- HfSnSi2O8 [Fmm2]: GGA-PBEsol (remark: doubtful) orientationally averaged effective hole mass (harmonic average) 2.390 m0
- ordered Cs0.5Rb0.5O [Imm2, No. 44]: MS2 orientationally averaged effective hole mass (harmonic average) 1.918 m0
- KRb2AgCr2O8 [P-3m1]: GGA-PBE (remark: doubtful) orientationally averaged effective hole mass (harmonic average) 5.284 m0
- MgCdZn6O8 [Cm]: LAK orientationally averaged effective hole mass (harmonic average) 0.681 m0
- Cs3TlPb4Br12 [Pm]: AM05 orientationally averaged effective hole mass (harmonic average) 2.857 m0
- GaSe [P-6m2], sheet, 1 layer: PBE+D3(BJ) orientationally averaged effective hole mass (harmonic average) 2.986 m0
- ordered ScTa0.5Nb0.5O4 [Immm, No. 71]: revPBE orientationally averaged effective hole mass (harmonic average) 2.262 m0
- BN [P-6m2], sheet, 2 layers: rev-vdW-DF2 orientationally averaged effective hole mass (harmonic average) 1.323 m0
- PbSeO3 [P2_1/m, No. 11], 2D sheet, layer number N = 1: rVV10 (remark: doubtful) orientationally averaged effective hole mass (harmonic average) 2.358 m0
- La2LuYO6 [Pm]: r²SCAN (remark: doubtful) orientationally averaged effective hole mass (harmonic average) 4.375 m0
- Al3GaTeSe3 [Cm]: PBE+D3(BJ) orientationally averaged effective hole mass (harmonic average) 0.360 m0, shear modulus (VRH average) 17.40 GPa, aggregate Young's modulus Y (VRH) 43.48 GPa, largest normal-mode wavenumber at the simulation cell's Brillouin-zone center 444.7 cm-1
- Cs4GaB3Se12 [P1]: mBJ orientationally averaged effective hole mass (harmonic average) 2.262 m0